According to RPBE on r²SCAN+rVV10 geometries, one Sr atom on free-standing monolayer 1T-PtSe2 with one Pt vacancy (remark: not checked against measurements; the atom pulls one of the sheet's from its place; a trap on the path costs more to leave; from below, a trap on the path costs more to leave; leaving the opening costs more) has a top-to-bottom penetration barrier (E_b) from the as-landed adsorbed state of 0.92 eV and a permeation barrier through the sheet from the lower side, relative to the adsorption site where the atom lands of 0.64 eV.